Calculated properties

According to r2SCAN meta-GGA, W6Co7 mu phase has a maximum atomic magnetic moment μ_max of 1.87 μB, a Js of 0.41 T, an absolute spin polarisation at the Fermi level of 10 % and an energy gain of the FM state over the most stable alternative spin configuration of -7 meV per magnetic atom.

At the r2SCAN meta-GGA level, cubic KPbTaTcO6 (space group F-43m) shows a maximum atomic magnetic moment μ_max of 1.59 μB, a Js of 0.00 T and an energy gain of the FM state over the most stable alternative spin configuration of -114 meV per magnetic atom.

At the DFT (PBE) level, rhombohedral Cr3Mn3Ga2C2 (space group R-3m) shows a maximum atomic magnetic moment μ_max of 1.94 μB, a Js of 0.24 T, an absolute spin polarisation at the Fermi level of 1 % and an energy gain of the FM state over the most stable alternative spin configuration of -12 meV per magnetic atom.

According to r2SCAN+rVV10, rhombohedral RbMnCl2F (space group R3m) has a maximum atomic magnetic moment μ_max of 4.35 μB, a Js of 0.00 T and an energy gain of the FM state over the most stable alternative spin configuration of -57 meV per magnetic atom.